compound  space group  system  method  average outward breathing displacement of the defect's nearest neighbours [Å]  max. displacement of host atoms [Å]
NbWMo  #156  neutral antisite Mo on the Nb sublattice, periodic cell with 27 atoms  DFT (r2SCAN)  -0.020  0.027
In4AsN3  P-43m  neutral As-on-In antisite, 32-atom cell  DFT (PBE)  -0.290  0.340
ordered Cd0.5Hg0.5Se  #156  neutral antisite Hg on the Cd sublattice, periodic cell with 36 atoms  DFT (PBE)  0.020  0.022
GeSiCSn  #160  neutral Sn vacancy, periodic cell with 28 atoms  DFT (PBE)  0.423  0.425
PbSnTe2  #166  neutral antisite Sn on the Te sublattice, periodic cell with 28 atoms  DFT (PBEsol)  -0.117  0.157
ordered Mg0.5Zn0.5HfO3  #146  neutral Hf vacancy (site 1 of 2), periodic cell with 40 atoms  DFT (PBE)  0.238  0.387
LuReNiAl  #216  neutral Al vacancy, periodic cell with 32 atoms  DFT (PBEsol)  -0.014  0.041
NbWSe4  #187  neutral Se vacancy (next to 3 Nb), periodic cell with 24 atoms  PBE+D3(BJ)  0.156  0.286
MgGeCS  #25  neutral S vacancy, periodic cell with 32 atoms  DFT (r2SCAN)  -0.056  0.224
Zn2GeSiN4  Pc  neutral Si-on-Ge antisite, 32-atom cell  DFT (PBE)  -0.100  0.108
GaAl2PAs2  #156  neutral antisite Al on the As sublattice (next to 3 Al and 1 Ga), biaxially strained by +1.5% in the (0001) plane (ordered-cell indices), supercell of 24 atoms  DFT (PBE)  0.082  0.106
AgAuO  #67  neutral antisite Au on the Ag sublattice, periodic cell with 24 atoms  DFT (PBEsol)  -0.089  0.166
In5AlPAs5  P1  neutral Al-on-As antisite (site 5 of 5), 24-atom cell  DFT (PBEsol)  0.026  0.082
Mo2SeTe3  P-3m1  neutral Se-on-Te antisite (site 1 of 3), 36-atom cell  rev-vdW-DF2  -0.060  0.060
ordered TiPtGe0.5Si0.5  #160  neutral Si vacancy, periodic cell with 24 atoms  DFT (PBEsol)  0.067  0.075
SrCuP  P63/mmc  neutral P vacancy, 24-atom cell  DFT (PBEsol)  0.254  0.254
TiNiAl4  #38  neutral antisite Al on the Ni sublattice, periodic cell with 36 atoms  DFT (PBEsol)  0.046  0.159
GaAlSb2  P3m1  neutral Ga vacancy, 36-atom cell  DFT (r2SCAN)  -0.176  0.302
Ga6P5As  Cm  neutral Ga vacancy (site 6 of 6), 36-atom cell  DFT (PBE)  0.011  0.522
TaW2Mo2N5  #187  neutral Ta vacancy, periodic cell with 40 atoms  DFT (PBE)  0.057  0.119
Cd8S4Se3Te  Pm  neutral Se vacancy (site 1 of 3), 32-atom cell  DFT (PBE)  -0.265  0.826
In4As3Sb  Cm  neutral In vacancy (site 5 of 6), 32-atom cell  DFT (r2SCAN)  -0.367  0.656
TaTi3Si4  #47  neutral antisite Ti on the Si sublattice (site 1 of 2), periodic cell with 32 atoms  DFT (PBEsol)  -0.004  0.130
Ba4Zr3SnO12  #123  neutral O vacancy (site 2 of 5), periodic cell with 40 atoms  DFT (r2SCAN)  0.012  0.070